{"formula": "orthorhombic ordered Rb0.5Li0.5F", "sg": "Cmce, No. 64", "xc": "DFT (PBE)", "E_form [eV atom⁻¹]": -2.80}
{"formula": "monoclinic KFe3O6 (potassium iron oxide)", "sg": "C2/m, No. 12", "xc": "r2SCAN+rVV10", "max. atomic moment [Bohr magnetons]": 3.75, "μ_0M_s [T]": 0.00, "E(lowest non-FM order) − E(FM) [meV per magnetic atom]": -182}
{"formula": "monoclinic Fe2O3 (iron oxide)", "sg": "P2_1/m, No. 11", "case": "transition: Néel", "xc": "PBE+U linear response", "Curie-Weiss temperature from linear response [K]": -1391, "expt.": "Fe2O3 (hematite, R-3c): Curie-Weiss temperature -2000 K"}
{"formula": "Cd2CoRuO6", "sg": "R3", "xc": "a learned potential, on a structure that the potential relaxed and DFT didn't", "V_MLIP (MLIP-relaxed geometry, not DFT-relaxed) [Å^3/atom]": 11.39, "MLIP formation energy (MLIP-relaxed structure, no DFT relaxation) [eV atom⁻¹]": -1.147, "MLP-predicted formation energy with respect to competing phases for a structure relaxed by the MLP only, without DFT [meV per atom]": 48}
{"formula": "orthorhombic C4 Si1 Ti3", "sg": "Immm, No. 71", "xc": "DFT (r2SCAN)", "compression modulus [GPa]": 255}
{"formula": "orthorhombic RbNaPdH2 (rubidium sodium palladium hydride)", "sg": "Cmcm, No. 63", "xc": "hybrid DFT (HSE06)", "theoretical band gap E_g [eV]": 0.55}
{"formula": "cubic Cs2 I1 O6 Tl1", "sg": "Fm-3m, No. 225", "xc": "r2SCAN+rVV10", "E_form [eV atom⁻¹]": -0.91}
{"formula": "orthorhombic Th2OsSi3 (thorium osmium silicide)", "sg": "Imm2, No. 44", "xc": "DFT (r2SCAN)", "modulus of rigidity [GPa]": 58, "elastic modulus [GPa]": 152}
{"formula": "tetragonal Ta2MnB2 (tantalum manganese boride)", "sg": "P4/mbm, No. 127", "xc": "DFT (r2SCAN)", "mean atomic volume [Å^3/atom]": 11.2}
{"formula": "rhombohedral Ni-Zn-Ga-Bi compound Ni2ZnGa2Bi", "sg": "R-3m, No. 166", "case": "NM calculation", "xc": "DFT (r2SCAN)", "compression modulus [GPa]": 49}
{"formula": "K2BaSnSe4", "sg": "I-42m", "xc": "DFT (r2SCAN)", "mean atomic volume [Å^3/atom]": 31.5}
{"formula": "TiNb", "sg": "Fd-3m", "xc": "DFT (PBE)", "max. atomic moment [Bohr magnetons]": 0.55, "μ_0M_s [T]": 0.23, "abs(P(E_F)) [%]": 10, "E(lowest non-FM order) − E(FM) [meV per magnetic atom]": 4.8}